First-principles data

monoclinic sodium copper vanadium fluoride (NaCu₂VF₇) (C2/m) by PBE+U => formation energy -2.47 eV atom⁻¹
calcite-type InBO₃ (R3̄c) by LDA => formation energy -2.30 eV atom⁻¹
ZrHf7Si8 (Cmmm) by GGA-PBEsol => formation energy -0.55 eV atom⁻¹
W3Mn (R-3m) by PET-OMat-S (machine-learned potential) => formation energy 0.10 eV atom⁻¹
tetragonal barium strontium iridium oxide (BaSrIrO₄) (I4mm) by GGA-PBEsol => formation energy -2.01 eV atom⁻¹
rhombohedral thallium copper oxide (TlCu₃O₂) (R3̄m) by SevenNet-l3i5 (machine-learned potential) => formation energy -0.47 eV atom⁻¹
TaW2Ge3Si3 (I4mm) by GGA-PBEsol => formation energy -0.27 eV atom⁻¹
ScTaO4 (I-4m2) by GGA-PBEsol => formation energy -3.27 eV atom⁻¹
hexagonal NbMoCu₆ intermetallic (P6̄m2) by r²SCAN => formation energy 0.27 eV atom⁻¹
monoclinic barium manganese nickel oxide (Ba₄MnNiO₆) (Cc) by PBE+U => formation energy -2.46 eV atom⁻¹
tetragonal hafnium cobalt silicide (HfCo₂Si₂) (I4/mmm) by GGA-PBEsol (remark: doubtful: it includes the strain energy of another functional's geometry) => formation energy -0.83 eV atom⁻¹
tetragonal Ge2 Nb1 O6 Zr1 (P4/mmm) by GGA-PBEsol => formation energy -1.97 eV atom⁻¹
hexagonal hafnium rhodium germanide (HfRhGe) (P6̄2m) by SevenNet-l3i5 (machine-learned potential) => formation energy -0.89 eV atom⁻¹
ReSeTe (P-6m2) by PET-OMat-S (machine-learned potential) (remark: doubtful: it includes the strain energy of another functional's geometry) => formation energy 0.05 eV atom⁻¹
monoclinic In4 S5 Se1 (C2) by LDA => formation energy -0.63 eV atom⁻¹
monoclinic C1 Ge2 Pb3 (Cm) by GGA-PBEsol => formation energy 0.78 eV atom⁻¹